GaN(10-10) from a bare start, with 2.0 N per nm² substituted, each by 3 Br, reaction N(surface) + 3/2 Br2(g) → 3 Br(surface) + 1/2 N2(g), lateral cell area of 0.99 nm² by rev-vdW-DF2//r2SCAN+rVV10 (remark: not checked against measurements) -> mean reaction energy (from zero up to this coverage) -4.60 eV
alpha-quartz silicon(IV) oxide [P3_221, No. 154], S–Hf complex (S(O)–Hf(Si)), charge +3, spin 1/2, about C1 symmetry, nucleus: S with 1 O at 1.58 Å and 1 Si at 2.34 Å, part of the defect and with the most spin by PBEsol on HSE06 geometries (remark: the sign means little, as η is near 1) -> quadrupole coupling eQVzz/h of ³³S 34.0 MHz
activated complex through which MoF5 and SiH(CH3)3 exchange ligands in the gas phase to form MoHF4 and SiF(CH3)3, doublet pathway by ωB97X-V -> Si-F distance (forming bond) 2.00 Å, Si-F Mayer bond order (forming bond) 0.40
intermediate of the gas-phase ligand exchange ScCp2Cl + Zn(C2H5)2 → Sc(C2H5)Cp2 + Zn(C2H5)Cl, S = 0, old bonds retained and new bonds formed, not on the reaction path by PBE0-D3(BJ)//ωB97X-D3(BJ) (remark: not checked against measurements) -> enthalpy at 298 K relative to the separated reactants -73.8 kJ/mol
ordered Hf0.5Zr0.5O2 [Pc, No. 7], S substituting for O (S(O)), O site, 1 Hf + 2 Zr neighbours at a mean 2.11 Å, net moment 0 μB at charge 0 and 1 μB at charge -1, metastable form at charge 0 by DD-r2SCAN + one-dimensional multiphonon theory with HSE06 coupling (remark: from an extrapolated curve; near or past the s-wave limit, so it only shows fast capture; such values missed their lab check badly, and real capture can be far faster) -> direct multiphonon capture cross-section at 300 K (electron capture at charge 0) 8.9e-14 cm²
bare (100)-oriented germanium surface with asymmetric dimers in a primitive (2×2) pattern, surface Ge atom (bonded to 3 Ge, and to Pt of the adsorbate; 0.4 Å below the adsorbate-free surface's top heavy atom) beside reacted Pt(MeCp)Me3 (split into C8H13Pt (on Ge) and CH3 (on Ge)), at a coverage of 0.78/nm² by HSE06 ΔSCF on r2SCAN+rVV10 geometries (remark: its lab check passed, but had no case like this; a 3p hole stands in for the 3d one; other products may be lower) -> core-level Ge 3d5/2 binding energy (from the vacuum level of the adsorbate-free surface, calibrated to one measured line) 33.96 eV, core-level Ge 3d5/2 binding-energy shift (relative to the substrate's own line) 0.14 eV
amorphous In-Ga-Zn oxide (In:Ga:Zn = 1:1:4), O atom (bonded to 1 In, 1 Ga and 2 Zn; 3.83 Å from the defect) at an O vacancy (charge 0; the missing O was bonded to 2 Ga and 2 Zn; nearest metals Ga at 1.5 Å, Ga at 1.6 Å, Zn at 2.5 Å, Zn at 2.8 Å and Zn at 3.3 Å) by r2SCAN meta-GGA (remark: not checked against measurements; a learned potential made the glass; includes a lasting rearrangement of the glass; with the core hole its sign may differ) -> initial-state O 1s binding-energy shift (relative to its element's mean in the defect-free film) 0.26 eV, initial-state O 1s binding-energy shift (relative to the same atom without the defect) -0.17 eV
uncovered (100) face of Si0.5Ge0.5, reconstructed into asymmetric dimers with primitive (2×2) periodicity, C atom (bonded to 3 H and C; one of 2 alike) of intact adsorbed ZnEt2, at a coverage of 0.82/nm² by HSE06 ΔSCF on r2SCAN+rVV10 geometries (remark: its lab check passed, but had no case like this; one random arrangement of the alloy; at best metastable, as a reacted form is lower) -> core-level C 1s binding energy (from the vacuum level of the adsorbate-free surface, calibrated to one measured line) 288.94 eV
gas-phase protonolysis TS for WCl6 + (CH3)3CNH2 → W((CH3)3CNH)Cl5 + HCl, reaction path with spin multiplicity 1 by ωB97X-D3(BJ) -> magnitude of the imaginary frequency 169 cm-1, total Hirshfeld charge on the first reactant's atoms -0.16 e
non-crystalline In–Ga–Zn oxide with [In]:[Ga]:[Zn] = 3:1:1, O atom (bonded to 1 In, 1 Ga and 1 Zn; 2.82 Å from the defect) at an O vacancy with one H 3.4 Å away (charge -1; as H on metal; the missing O was bonded to 2 In, 1 Ga and 1 Zn; the metals nearest to the vacant site are In at 1.9 Å, In at 1.9 Å, In at 2.5 Å, Zn at 2.5 Å and Ga at 3.3 Å) by LAK on r2SCAN geometries (remark: such values missed their lab check; a learned potential made the glass; metals trap two of the electrons, and in HSE06 such forms are almost never as stable as charge +1) -> quadrupole coupling C_Q of ¹⁷O 3.85 MHz
zircon (ZrSiO4), vacancy–N complex (Vac(O)–N(O)), charge 0, spin 1/2, about Cs symmetry, nucleus: Zr with 1 N at 2.11 Å and 7 O at 2.14 to 2.34 Å, 3.55 Å from the atom with the most spin by PBEsol on HSE06 geometries (remark: this charge is never the stable one; the isotropic part lacks core polarization) -> axial ⁹¹Zr hyperfine coupling b (A∥ = a + 2b) -4.65 MHz
a 5-atom Ti cluster on Si(111), with one CH3 on each top Si atom, lowest form found, unreacted with the surface by rev-vdW-DF2 (remark: the same calculation in r2SCAN+rVV10 missed its lab check; may include a change of the surface itself; includes a change of depth between the clusters; rests on an intact structure that is metastable against reacting with the surface) -> energy to split into adsorbed clusters of 3 and 2 atoms 3.83 eV
cubic zinc telluride, interstitial Pt atom (Pt(i)) by r2SCAN+rVV10 with HSE06 band edges (remark: a lower state may be missing; a charge may not be stable) -> lowest stable charge -2 e
MgZnSe2 [P-4m2], Sr on Zn's site, an ordered alloy by HSE06 hybrid DFT -> only stable charge 0.00 e
rock-salt magnesium monoxide, Rh substituting for Mg (Rh(Mg)), total magnetic moment 1 μB for q = 0 and 2 μB for q = -1 by HISS (remark: the carrier changes its orbital on the way; from an extrapolated curve; such barriers missed their lab check, and real ones can be far lower) -> classical capture barrier from the configuration-coordinate curves (hole capture at charge -1) 1.81 eV
reaction Al(N(CH3)2)2Cl* → Al(N(CH3)2)Cl* + N(CH3)2* on Al/Cu-terminated θ-CuAl2(101) by harmonic transition-state theory on RPBE//rev-vdW-DF2 -> log10 of the forward rate constant in s⁻¹ (200 °C) 8.7, log10 of the forward rate constant in s⁻¹ (300 °C) 9.7, log10 of the forward rate constant in s⁻¹ (400 °C) 10.3, log10 of the backward rate constant in s⁻¹ (300 °C, per site at unit coverages) 8.4, log10 of the reaction probability per collision from the gas (300 °C) -2.7
alpha-aluminum(III) oxide, Cl–C complex (Cl(O)–C(Al)), charge +1, spin 1/2, about C1 symmetry, nucleus: O with 1 C at 1.41 Å and 3 Al at 1.90 to 2.17 Å, 1.41 Å from the atom with the most spin by DD-PBE0 on HSE06 geometries -> isotropic ¹⁷O hyperfine coupling a -31.8 MHz, axial ¹⁷O hyperfine coupling b (A∥ = a + 2b) -11.6 MHz, quadrupole coupling eQVzz/h of ¹⁷O -7.95 MHz, net spin on the atom (in its Voronoi cell) 0.057 electrons
gaseous WH2(PH2)Cp by ωB97M-V//ωB97X-D3(BJ) -> energy of the triplet relative to the singlet 20.5 kJ/mol
bare Cu(111) slab, C atom (bonded to 3 H and C; 3.5 Å above the adsorbate-free surface's top heavy atom; one of 3 alike) of intact adsorbed Si(OEt)4, at a coverage of 0.67/nm² by RPBE ΔSCF on r2SCAN+rVV10 geometries (remark: its lab check passed, but had no case like this) -> core-level C 1s binding energy (from the Fermi level, calibrated to one measured line) 285.18 eV
bare Ir(111), ordered monolayer of the carboxylic acid C11H5F17O2 (R-COOH → RCOO* + ½ H2, R = 1H,1H,2H,2H-perfluorodecyl), 2.24 molecules per nm², 1 per cell by rev-vdW-DF2 (remark: this kind of calculation missed its lab check) -> monolayer thickness (from the uncoated surface's top atom to the molecules', not counting H) 11.7 Å
Cl transport along the coincidence interface of Rh(111) with α-Al2O3(0001), Al-terminated, coincidence-site match of 3:1 surface cells, θ = 30°, Al2O3 strain -2.2%, -2.2% by r2SCAN meta-GGA (remark: this method missed its lab check; an idealized interface; the cell's two interfaces act on each other across the thin layer) -> segregation energy from its most stable site in bulk Rh (negative if bound) -2.15 eV
amorphous In-Zn oxide (In:Zn = 1:1), Zn atom (bonded to 4 O at 1.90 to 2.06 Å) (the 3rd highest in coupling of 3 such), defect-free, quenched sample 6 by HSE06 on r2SCAN geometries (remark: such values missed their lab check; a learned potential made the glass) -> quadrupole coupling C_Q of ⁶⁷Zn 24.1 MHz
anatase TiO2 co-doped with 2 La and 1 W on Ti sites per 16 formula units, most favorable arrangement found, P1 symmetry, no external stress, a ≤ b in the ideal anatase frame by DFT (PBEsol) (remark: the same calculation in r2SCAN+rVV10 missed its lab check; the cell is polar, so this may be a frozen ferroelectric's response) -> soft-mode frequency along a 228 cm-1, soft-mode frequency along b 74 cm-1, soft-mode frequency along c 279 cm-1, soft-mode share of the ionic permittivity along a 0.13, soft-mode share of the ionic permittivity along b 0.13, soft-mode share of the ionic permittivity along c 0.12
cubic yttrium sesquioxide, Si–N complex (Si(Y)–N(O)), charge -1, spin 1/2, on the Y site with 6 O at a mean 2.28 Å, about C1 symmetry, nucleus: O with 4 Y at 2.23 to 2.30 Å, 4.26 Å from the atom with the most spin by r2SCAN on HSE06 geometries (remark: this charge is never the stable one) -> quadrupole coupling eQVzz/h of ¹⁷O -1.12 MHz, net spin on the atom (in its Voronoi cell) 0.067 electrons
polar orthorhombic (Pca21) HfO2 with Ca on 6.25% of the cation sites and Nb on 12.5% of the cation sites, zero pressure, one Hf26Nb4Ca2O64 SQS by r2SCAN+rVV10 (remark: not checked against measurements) -> lattice constant a 5.234 Å, lattice constant b 5.015 Å, lattice constant c 5.063 Å
atomic N adlayer on Si/Ti-terminated Ti5Si3(0001), simulation cell of 1.44 nm² in the surface plane by optB88-vdW//rev-vdW-DF2 (remark: not checked against measurements; the surface itself rearranges; may be far too high, as forms that rebuild the surface were set aside) -> mean formation energy per adsorbate (16.7 per nm², against N2(g)) -1.61 eV
2H-molybdenum(IV) selenide [P6_3/mmc, No. 194], interstitial K atom (K(i)) by DD-RSH-CAM (remark: a lower state may be missing; this method missed its lab check) -> highest stable charge 1 e, lowest stable charge 0.00 e
(CH3)3CNH2* dissociation to CH3C(CH2)(CH3)NH2* and H* on the PhEt-covered Mo(110) surface (1.7 PhEt/nm²), 1.75 nm² cell, PhEt: ethylbenzene by rev-vdW-DF2 (remark: this method missed its lab check on clean surfaces' barriers; the layer rearranges into a higher form than its reference, and a lower one may exist; the search may have missed a lower arrangement of the layer; the clean surface's cell may differ in width) -> energy of the transition state less that on the clean surface, both relative to the gas 0.44 eV
Zn diffusion along the Σ3 (112)[1-10] symmetric tilt grain boundary in fcc Rh by DFT (PBEsol) (remark: the same calculation in r2SCAN missed its lab check) -> segregation energy from its most stable site in bulk Rh (negative if bound) -0.13 eV
gas-phase dissociative electron attachment e⁻ + Hf(OMe)4(NMe3) → Hf(OMe)3(NMe3)⁻ + OCH3 by r2SCAN-D4//ωB97X-D3(BJ) (remark: not checked against measurements) -> thermochemical threshold energy at 0 K 5.09 eV
a 4-atom Zn cluster on monolayer h-BN, unreacted with the surface by r2SCAN+rVV10 (remark: this method missed its lab check) -> energy of the heaped or upright form less the flat-lying form -0.55 eV
IGZO [R3m, No. 160], interstitial As atom (As(i)), ordered host, defect charge +3, carrier scattering of phonons omitted, direction-averaged by r2SCAN + T-matrix and Boltzmann transport (remark: this method missed its lab check on dopants that give free carriers; the defect's scattering is probably a little low; the real, disordered material conducts heat much less well; rough, as an atom is too loosely held to be harmonic) -> lattice thermal conductivity at 300 K (1e17 defects/cm³) 23.9 W/(m K), lattice thermal conductivity at 300 K (1e18 defects/cm³) 23.4 W/(m K), lattice thermal conductivity at 300 K (1e19 defects/cm³) 20.3 W/(m K), lattice thermal conductivity at 300 K (1e20 defects/cm³) 12.0 W/(m K)